Calculated properties

Q: What does r²SCAN give for Nb substituting for Hf in tetragonal HfAl (P4/mmm) (12.5% Nb doping)?
A: The lattice constant a is 2.966 Å, the lattice constant c is 4.156 Å, the mean distance from the doped site to its 12 nearest neighbours is 2.932 Å and the change in volume per atom is -1.304 %.

In experiments on WB (I41/amd), a = 3.115, c = 16.92 Å (α-MoB type, tetragonal) and the density is 15.74 g/cm³ (δ, tetragonal, theoretical density).
Task: estimate the GGA-PBE result for alpha-WB (I41/amd).
Answer: lattice constant a 3.143 Å, lattice constant c 16.98 Å, density 15.41 g/cm³, mean distance to the nearest neighbour 2.111 Å and shortest distance between two atoms 1.894 Å

Task: estimate the GGA-PBE result for a (1 0 0)-oriented orthorhombic PtNiSi2 surface (Pmn21) (slab thickness = 3.5 Å).
Answer: work function 4.54 eV

Task: estimate the r²SCAN result for N substituting for O (site 5 of 5) in NbVO5 (Cc) (1 in 20).
Answer: net spin moment of the cell 1 μB and largest spin moment on one atom 0.586 μB

Q: What does r²SCAN give for a (0 0 1)-oriented rock-salt vanadium carbide surface (Fm-3m) (slab thickness = 18.5 Å)?
A: The density of states within about 0.2 eV of the Fermi level is 0.517 states/eV per atom.

Q: What does optB86b-vdW give for Zn substituting for Al in trigonal TiTaAlC (P-3m1) (on 1 of 8 sublattice sites)?
A: The density of states within about 0.4 eV of the Fermi level is 0.352 states/eV per atom.

Q: What does GGA-PBE give for the (001) surface of HfWO4 (P21/c) (5.1 Å film)?
A: The ionization potential is 4.33 eV.

Q: What does PET-OMAD-S (machine-learned potential) give for a neutral Ta-on-Si antisite (site 1 of 3) in TaSi3C4 (P3m1) (32-atom cell, from the pure elements)?
A: The defect formation energy is 2.16 eV.